Calculated properties

Compound; Space group; Functional; Result
SrGaSi; P6̄m2; r2SCAN; "elastic constant (C11) 146 GPa; elastic constant (C12) 41.7 GPa; elastic constant (C13) 21.9 GPa; elastic constant (C33) 89.0 GPa; elastic constant (C44) 41.7 GPa"
Na₂CS₃; C2/c; r2SCAN; "elastic constant (C11) 26.4 GPa; elastic constant (C12) 11.9 GPa; elastic constant (C13) 16.0 GPa; elastic constant (C22) 35.2 GPa; elastic constant (C23) 9.0 GPa; elastic constant (C33) 27.3 GPa"
C₄H₄BrCsN₂O₃; P2₁/c; r²SCAN+rVV10; "elastic constant (C44) 6.3 GPa; elastic constant (C55) 8.1 GPa; elastic constant (C66) 12.9 GPa; elastic constant (C15) -6.3 GPa; elastic constant (C25) -2.7 GPa; elastic constant (C35) -1.0 GPa"
Bi₃TiTaO₉; P2₁; r2SCAN; "elastic constant (C11) 191 GPa; elastic constant (C12) 16.9 GPa; elastic constant (C13) 61.6 GPa; elastic constant (C22) 156 GPa; elastic constant (C23) 40.0 GPa; elastic constant (C33) 123 GPa"
Y₂Ru₃Ga₄; Fmmm; r2SCAN; "elastic constant (C11) 183 GPa; elastic constant (C12) 89.8 GPa; elastic constant (C13) 57.8 GPa; elastic constant (C22) 188 GPa; elastic constant (C23) 73.1 GPa; elastic constant (C33) 208 GPa"
Ba₃La₇Cr₇Ti₃O₃₀; P1; r²SCAN+U; "elastic constant (C24) -3.2 GPa; elastic constant (C25) 3.1 GPa; elastic constant (C26) 0.4 GPa; elastic constant (C34) 0.7 GPa; elastic constant (C35) -1.7 GPa; elastic constant (C36) -0.1 GPa"
Ag₇ScF₁₂; R3̄; r2SCAN; "elastic constant (C11) 94.3 GPa; elastic constant (C12) 70.4 GPa; elastic constant (C13) 48.6 GPa; elastic constant (C33) 52.6 GPa; elastic constant (C44) 9.5 GPa; elastic constant (C14) 0.7 GPa"
C8H10Cd2N4O10S; P-1; r²SCAN+rVV10; "elastic constant (C45) -1.6 GPa; elastic constant (C46) 0.9 GPa; elastic constant (C56) -2.6 GPa"